Calculated properties

PBEsol gives Si: silicon with 1 C, 2 N and 1 H added, and 1 Si removed, in charge state +1, structure 4f4a09 an energy referenced to the starting point of 0.58 eV.